DFT results

When NaPbCu2Cl6 (space group P1) is calculated with DFT-HSE06, the calculated direct gap Eg^dir is 0.30 eV.
We ran DFT-r2SCAN on Ba2Ag5Zn3 (space group P-4m2) and found that its average volume of barium atoms by Bader partitioning is 27.2 Å^3, its average volume of silver atoms by Bader partitioning is 24.2 Å^3 and its average volume of zinc atoms by Bader partitioning is 20.1 Å^3.
When Na3Ca2PaO6 (space group C2/m) is calculated with r²SCAN + spin-orbit coupling, the spin splitting ΔEVB is 0.00 meV, the coefficient α of the SOC-induced valence-band spin splitting is 0.00 eV Å, the spin splitting of the conduction band is 0.00 meV and the CB spin-splitting coefficient α is 0.00 eV Å.
When Y3In4Ge (space group I4/mcm) is calculated with DFT-r2SCAN, the ε1 at 633 nm is -2.9 and the absorptive part ε2 of the complex permittivity for 633 nm light is 19.
We ran DFT-r2SCAN on Hf2CrRh (space group P4/mmm) and found that its abs. cross section per particle volume (small sphere in water, 400–700 nm) is 14 μm²/μm³ and its abs. cross section per particle volume (small sphere in water, 700–1350 nm) is 5.1 μm²/μm³.
We ran r²SCAN+rVV10 on Ta2NbTe4Se2 (space group P3m1) and found that its ħω_p is 1.68 eV, its RMS Fermi velocity is 2.48 ×10⁵ m/s, its resistivity–mean free path product (ρλ) is 48.4 ×10⁻¹⁶ Ω m², its minimum plasma energy ħω_p is 0.15 eV, its maximum plasma energy ħω_p is 2.05 eV and its ρλ along the most favorable axis is 32.4 ×10⁻¹⁶ Ω m².
We ran DFT-r2SCAN on Y2AgC (space group R-3m) and found that its N(EF) is 0.47 per eV per atom.
When SrCaMg2 (space group P4/mmm) is calculated with DFT-r2SCAN, the imaginary part of the interband dielectric function at 0.5 eV is 30, the imaginary part of the interband dielectric function at 0.75 eV is 10, the imaginary part of the interband dielectric function at 1 eV is 13, the imaginary part of the interband dielectric function at 1.25 eV is 9.9, the imaginary part of the interband dielectric function at 1.5 eV is 7.9 and the imaginary part of the interband dielectric function at 2 eV is 9.6.
We ran DFT-r2SCAN on RaPdF4 (space group Cmc21) and found that its Vzz at the Ra nucleus is 30.6 ×10²¹ V/m² and its quadrupole asymmetry parameter for radium is 0.39.
We ran r²SCAN shifted to the HSE06 gap on Ba2(O2)F2 (space group C2/m) and found that its direct optical absorption onset E_onset at 1 μm⁻¹ is 5.81 eV, its calculated onset–gap separation (E_onset − E_gap) is 0.78 eV, its direct optical absorption onset E_onset at 10 μm⁻¹ is 6.58 eV, its direct-transition absorption coefficient α(589 nm) is 0.00 per μm and its ideal PCE at 0.5 μm absorber thickness (direct transitions only) is 0.0 %.
We ran DFT-r2SCAN on Li2Np3PuS6 (space group C2/m) and found that its abs(m_spin) on Np (SOC) is 3.56 μ_B, its abs(m_spin) on Pu (SOC) is 4.79 μ_B and its total spin mag. moment incl. SO coupling is 17.88 μB per formula unit.
We ran r²SCAN+rVV10 on Y6Bi3Sb2Te (space group C2/m) and found that its ħω_p is 2.94 eV, its RMS Fermi velocity is 7.07 ×10⁵ m/s, its resistivity–mean free path product (ρλ) is 41.4 ×10⁻¹⁶ Ω m², its minimum plasma energy ħω_p is 2.60 eV, its maximum plasma energy ħω_p is 3.13 eV and its ρλ along the most favorable axis is 37.1 ×10⁻¹⁶ Ω m².
We ran DFT-r2SCAN on Ta2FeIr9 (space group P4/mmm) and found that its 5d orbital population per Ta atom (occupied states) is 3.9, its barycentre of the filled part of the Ta 5d band referenced to the Fermi energy is -3.80 eV, its 3d orbital population per Fe atom (occupied states) is 6.4, its barycentre of the filled part of the Fe 3d band referenced to the Fermi energy is -3.78 eV, its 5d orbital population per Ir atom (occupied states) is 7.9 and its barycentre of the filled part of the Ir 5d band referenced to the Fermi energy is -3.51 eV.
When K4VF6 (space group R-3c) is calculated with r²SCAN+U, the effective mass of electrons is 0.60 m_e.
We ran DFT-r2SCAN on Pa4OsRh3 (space group Pmm2) and found that its average volume of protactinium atoms by Bader partitioning is 20.6 Å^3, its average volume of osmium atoms by Bader partitioning is 23.1 Å^3 and its average volume of rhodium atoms by Bader partitioning is 21.4 Å^3.
When RePCl9 (space group P-1) is calculated with r²SCAN+rVV10, the electron effective mass along a direction 18° from [011] is 14 m_e and the electron effective mass along a direction 20° from [10−1] is 24 m_e.